At the HSE06 level, YAg2F5 (Pnma) shows a theoretical direct gap Eg^dir of 3.77 eV, a theoretical SOC-corrected band gap of 3.65 eV and a theoretical minimum direct band gap with spin-orbit coupling of 3.65 eV.

At the HSE06 level, BaSn(AsO4)2 (P-3) shows a theoretical direct gap Eg^dir of 5.01 eV, a theoretical SOC-corrected band gap of 4.76 eV and a theoretical minimum direct band gap with spin-orbit coupling of 4.98 eV.

According to r2SCAN, AgCd3PS6 (Cc) has a theoretical direct gap Eg^dir of 1.90 eV.

At the HSE06 level, Na4FeAl3O8 (P1) shows a theoretical direct gap Eg^dir of 5.14 eV.

At the HSE06 level, dysprosium oxytelluride (Dy2O2Te) (I4/mmm) (remark: 4f levels left out) shows a theoretical direct gap Eg^dir of 2.96 eV, a theoretical SOC-corrected band gap of 1.65 eV and a theoretical minimum direct band gap with spin-orbit coupling of 2.68 eV.

According to r2SCAN+U, BiCo2F9 (C2) has a theoretical direct gap Eg^dir of 2.01 eV and a theoretical SOC-corrected band gap of 1.97 eV.

According to HSE06, KPuO2(CO3) (P63/mmc) has a theoretical direct gap Eg^dir of 4.61 eV.

According to HSE06, Na2Ag2ThS4 (C2/m) has a theoretical direct gap Eg^dir of 2.57 eV, a theoretical SOC-corrected band gap of 2.56 eV and a theoretical minimum direct band gap with spin-orbit coupling of 2.56 eV.

At the HSE06 level, GdMn2O5 (Pbam) shows a theoretical direct gap Eg^dir of 3.13 eV.

According to HSE06, Cm2ReO5 (I4/m) has a theoretical direct gap Eg^dir of 2.10 eV and a theoretical SOC-corrected band gap of 1.92 eV.

At the r2SCAN+rVV10 level, Na5I4Cl (I4/mmm) shows a theoretical direct gap Eg^dir of 4.41 eV and a theoretical SOC-corrected band gap of 4.08 eV.

According to HSE06, C6H18MgN4O12S2 (P-1) has a theoretical direct gap Eg^dir of 6.20 eV and a theoretical SOC-corrected band gap of 6.18 eV.